When TaNb12Sn3 (Pmmm) is calculated with DFT-r2SCAN, the shear modulus is 65.4 GPa, the Young's modulus (Y) is 174 GPa, the Poisson's ratio ν is 0.33, the mass per unit volume is 9.24 g cm⁻³, the bulk modulus B is 174 GPa and the universal elastic anisotropy index is 0.19.
We ran r2SCAN+U on PbMn(SeO4)2 (R32) and found that its net spin moment is 0.4 μ_B/atom.
When NbTi$_2$K$_3$O$_8$ (P-3m1) is calculated with r2SCAN shifted to the HSE06 gap, the n$_o$(589 nm) is 1.93 and the n (E ∥ c, λ = 589 nm) is 2.05.
When WCaSrBaO$_6$ (Cm) is calculated with DFT-r2SCAN, the W–O nearest-neighbor distance is 1.91 Å, the Ca–O nearest-neighbor distance is 2.28 Å, the Sr–O nearest-neighbor distance is 2.56 Å and the Ba–O nearest-neighbor distance is 2.64 Å.
We ran DFT-r2SCAN on Pt$_4$RhLa (Cmmm) and found that its density of states at the Fermi level is 0.53 per eV per atom.
We ran DFT-r2SCAN on SnAu$_2$Ca (Fm-3m) (remark: metallic, and in good metals electrons carry most of the heat) and found that its bulk/shear modulus ratio is 4.84, its v$_l$ is 2.96 km s⁻¹, its transverse elastic wave velocity v$_t$ is 1.19 km s⁻¹, its Debye velocity is 1.35 km s⁻¹, its Θ$_D$ is 144 K and its minimum lattice thermal conductivity κ$_{min}$ is 0.38 W m⁻¹ K⁻¹.
We ran r2SCAN+rVV10 on NaHgCl3 (Pnma) and found that its average Bader charge of Na is 0.89 e, its average Bader charge of Hg is 0.90 e and its average Bader charge of Cl is -0.60 e.
We ran DFT-r2SCAN on Ba2NiZn3Ge4 (P-4m2) and found that its position of the reflectivity dip is 630 nm and its reflectance at the dip is 48 %.
When AlInMnTe$_4$ (I-4) is calculated with r2SCAN+rVV10, the m$_e$* (∥ ab) is 0.50 m0 and the electron effective mass along the c axis is 0.62 m0.
We ran DFT-r2SCAN on Li$_3$MgCO$_7$P (P2$_1$) and found that its electron effective mass m* is 1.70 m0.
When PdMg$_6$Li$_2$ (P-3m1) is calculated with DFT-r2SCAN, the ρ × λ (worst axis) is 15.5 ×10⁻¹⁶ Ω m².
When Rb4Sc3PaSe8 (R-3m) is calculated with r2SCAN+rVV10, the electric field gradient V$_{zz}$ at Sc is -0.43 ×10²¹ V/m², the η$_Q$(Sc) is 0.36, the Sc NQCC (absolute value) is 2.28 MHz and the frequency of the uppermost Sc NQR line is 0.482 MHz.
We ran DFT-r2SCAN on crawfordite (Na$_3$SrCO$_7$P) and found that its average QTAIM atomic volume of Na is 8.7 Å³, its average QTAIM atomic volume of Sr is 16.3 Å³, its average QTAIM atomic volume of C is 3.5 Å³, its average QTAIM atomic volume of P is 2.8 Å³ and its average QTAIM atomic volume of O is 16.6 Å³.
We ran DFT-r2SCAN on Cu2Si (Immm) and found that its ρ × λ (worst axis) is 14.5 ×10⁻¹⁶ Ω m².
We ran DFT-r2SCAN on PtRbAtO$_6$ (P312) and found that its electron occupation of the 4p subshell per rubidium atom is 6.0, its VBM-referenced center of mass of the occupied Rb 4p partial DOS is -8.61 eV, its electron occupation of the 5d subshell per platinum atom is 7.4, its VBM-referenced center of mass of the occupied Pt 5d partial DOS is -3.93 eV, its electron occupation of the 6p subshell per astatine atom is 1.7 and its VBM-referenced center of mass of the occupied At 6p partial DOS is -5.84 eV.
We ran DFT-r2SCAN on Zn$_2$NiBa$_3$ (Pnma) and found that its electron occupation of the 5p subshell per barium atom is 6.0, its occupied Ba 5p band centre relative to E$_F$ is -14.32 eV, its electron occupation of the 3d subshell per nickel atom is 9.2, its occupied Ni 3d band centre relative to E$_F$ is -1.48 eV, its electron occupation of the 3d subshell per zinc atom is 10 and its occupied Zn 3d band centre relative to E$_F$ is -7.35 eV.